We ran r²SCAN on Ti3Co3GeSi2 [P-62m] and found that its net magnetization is 0.15 μB/atom.

We ran optB88-vdW on monoclinic ordered Hf0.5Ti0.5CrN2 [P2/m] and found that its net magnetization is 0.51 μB/atom.

When orthorhombic Cu2Mg3O5 [Immm] is calculated with HSE, the net magnetization is 0.20 μB/atom.

We ran GGA-PBEsol on tetragonal AgGdOSe [I4_1md] and found that its net magnetization is 1.75 μB/atom.

When MnFe2Co [Immm] is calculated with PW91, the net magnetization is 1.93 μB/atom.

When monoclinic BiMn2MoO8 [C2/m] is calculated with PBE+U, the net magnetization is 0.58 μB/atom.

When orthorhombic neodymium oxychloride [Cmme] (ε_[100] = +1%, uniaxial) is calculated with GGA-PBE, the net magnetization is 0.00 μB/atom.

We ran GGA-PBEsol on CoF2 [P42/mnm] (+0.8% biaxial strain in the (001) plane) and found that its net magnetization is 1.00 μB/atom.

When orthorhombic manganese telluride [Cmcm] ([010] axis strained by +2.4%, remaining dimensions unchanged) is calculated with GGA-PBEsol, the net magnetization is 0.00 μB/atom.

We ran GGA-PBE on orthorhombic MnScVZr [Pmmm] (sheared by +2.25% between the [100] and [010] axes) (remark: not the ground state) and found that its net magnetization is 1.21 μB/atom.

We ran revPBE on NiPd [P-6m2] and found that its net magnetization is 0.53 μB/atom.

When cubic CFe4 [Pm-3m] (cell parameters taken from V4C) is calculated with GGA-PBE, the net magnetization is 2.04 μB/atom.

When triclinic Cr2Li3MnO6 [P-1] is calculated with r²SCAN, the net magnetization is 0.00 μB/atom.

We ran GGA-PBE on orthorhombic Cu7MnSb4 [Amm2] (ε_[001] = -1%, uniaxial) and found that its net magnetization is 0.27 μB/atom.

We ran optB88-vdW on cubic Ag2CoSn [F-43m] and found that its net magnetization is 0.20 μB/atom.

We ran DFT-LDA on rhombohedral Bi2O6RuSc [R3] (cell parameters taken from Bi2RuFeO6) and found that its net magnetization is 0.10 μB/atom.

When a 2D slab of manganese phosphorus trisulfide (cell parameters taken from MnPSe3) is calculated with GGA-PBEsol, the net magnetization is 0.95 μB/atom.

We ran DFT-LDA on orthorhombic AlCo2Ir [Immm] and found that its net magnetization is 0.79 μB/atom.

We ran GGA-PBEsol on monoclinic Co2CuRu [C2/m] (remark: not the ground state) and found that its net magnetization is 0.63 μB/atom.

When triclinic LiNa2Ni3O6 [P-1] is calculated with RPBE, the net magnetization is 0.25 μB/atom.

When spinel nickel chromite [Fd-3m] is calculated with DFT-LDA, the net magnetization is 0.57 μB/atom. Experimentally, it has a saturation moment per atom of 0.0471 μB (spinel).

When orthorhombic ordered Cs0.5Rb0.5CrF4 [Pmmn] is calculated with r²SCAN, the net magnetization is 0.00 μB/atom.

We ran r²SCAN on hexagonal Cr2SbTe [P-6m2] (biaxially strained by -2.4% in the (0001) plane) and found that its net magnetization is 1.75 μB/atom.

We ran DFT-LDA on orthorhombic chromium niobate [Cmmm] (cell parameters taken from TiNbO4) and found that its net magnetization is 0.49 μB/atom.